Simulation summary

rVV10 gives phosphorus at the selenium position (site 2 of 2) in NbW3S6Se2 in P3m1 (substitution level 1/8) an average DOS within approximately ±0.4 eV of the Fermi level of 0.314 states/eV per atom.

hybrid DFT (HSE06) predicts that an ultrathin sheet of SnGeTe3 has a work function Φ of 5.10 eV.

DFT-LDA predicts that lead at the sodium position in CsRbNa2Se2 (cesium rubidium sodium selenide) in P4mm (substitution level 1/8) has a net spin magnetisation per cell of 0.924 μ_B and a max. atomic spin moment ms of 0.321 μ_B.

HLE17 gives Ba4SbTe2Br in I4/mmm a theoretical largest spacing between adjacent energy levels near the Fermi level of 1.284 eV and a theoretical energy gap between occupied and unoccupied states of 1.284 eV.

hybrid DFT (HSE06) predicts that chlorine at the sulfur position (site 1 of 2) in Pb7S3Se4 in C2/m (substitution level 1/9) has a substitution energy of -0.20 eV.

sX-LDA gives a neutral selenium vacancy (next to 1 Mn and 2 Pt) in a sheet of MnPt2Se6 (manganese platinum selenide) (calculated in a cell of 27 atoms) (remark: doubtful) a net spin magnetisation per cell of 9 μ_B.

MS-B86bl gives the Zr-Ga-Al compound ZrGa2Al in I-4m2 an average DOS within approximately ±0.2 eV of the Fermi level of 0.286 states/eV per atom and a Fermi-surface average of vF of 7.169 10⁵ m/s.

hybrid DFT (HSE06) gives In3GaAl4As8 (indium gallium aluminum arsenide) in Pm an average distance from As to its 4 nearest neighbors of 2.528 Å.

DFT (PBEsol) gives a neutral gallium vacancy in In4Ga3Sb7 (indium gallium antimonide) in R3 (28-atom supercell, referenced to the pure elements) a formation energy E_f of 2.17 eV.

DFT (PBEsol) gives AlZn5SeTe5 in Aem2 (middle dopant pair) (remark: doubtful) an E(pair) − E(isolated defects) of 0.065 eV.

r2SCAN+D3(BJ) gives arsenic at the oxygen position (2-fold site) in CuSiO3 in Pmma (substitution level 1/24) (remark: not the ground state) a net spin magnetisation per cell of 9 μ_B and a max. atomic spin moment ms of 0.794 μ_B.

PET-OMat-S (machine-learned potential) gives a neutral titanium-on-hafnium antisite defect in Hf3Ti4TaN8 (hafnium titanium tantalum nitride) in R-3m (32-atom supercell, referenced to the pure elements) a formation energy E_f of 0.00 eV.

HSE03 gives InRhO3 perovskite a theoretical direct band gap of 1.985 eV.

DFT (PBEsol) gives Br substituting for Te (7-fold site) in Sc7Si2Te2 in Imm2 (1 in 6) a substitution energy of 0.30 eV.

vdW-DF3-opt2 gives GaAlBAs3 in Imm2 (remark: doubtful: it includes the strain energy of another functional's geometry) a formation energy from the elements of -0.13 eV/atom.

hybrid DFT (HSE06) predicts that a neutral fluorine vacancy (2-fold site) in VInSbF6 in P3 (calculated in a cell of 27 atoms) has a theoretical largest spacing between adjacent energy levels near the Fermi level of 1.431 eV, a theoretical energy gap between occupied and unoccupied states of 0.156 eV, a net spin magnetisation per cell of 8 μ_B and a max. atomic spin moment ms of 2.376 μ_B.

PBEsol+U gives AgZnVO4 in I-4 (remark: doubtful) a hole effective mass mh* harmonically averaged over directions of 6.223 m_0.

DD-RSH-CAM gives a neutral As-on-Ga antisite (site 4 of 6) in Ga3P2As in P3m1 (48-atom cell) a theoretical largest spacing between adjacent energy levels near the Fermi level of 0.650 eV and a theoretical energy gap between occupied and unoccupied states of 0.650 eV.

MACE-MPA-0 (machine-learned potential) gives GdBiO3 (gadolinium bismuth oxide) in Cm a GH of 27.08 GPa, a Hill Young's modulus EH of 70.85 GPa, a ν (Hill average) of 0.308, a polycrystalline P-wave velocity of 3.564 km s⁻¹, a S-wave velocity of the polycrystalline material of 1.877 km s⁻¹ and a Debye temperature ΘD from the average sound velocity of 238.9 K.

DFT (r2SCAN) predicts that a neutral phosphorus vacancy (site 2 of 2) in MgP2 (magnesium phosphide) in Pna21 (Mg-rich limit, 48-atom supercell) has a formation energy E_f of 1.82 eV.

PET-OMAD-S (machine-learned potential) predicts that the Hf-Zr-Mo-Zn compound HfZrMoZn in F-43m has a bulk modulus B0 of 138 GPa.

r2SCAN+D3(BJ)-ATM predicts that P substituting for O (site 2 of 3) in Ba2Sc2O5 in Pbam (1 in 20) has a net spin magnetisation per cell of 1 μ_B and a max. atomic spin moment ms of 0.502 μ_B.

vdW-DF gives Sb substituting for Te in TaWS2Te2 in P-6m2 (1 in 8) an average DOS within approximately ±0.4 eV of the Fermi level of 0.525 states/eV per atom.

DFT (PBEsol) gives the (100) surface of Pd-Ag compound Pd5Ag7 in C2/m (slab thickness = 12.9 Å) a work function Φ of 4.98 eV.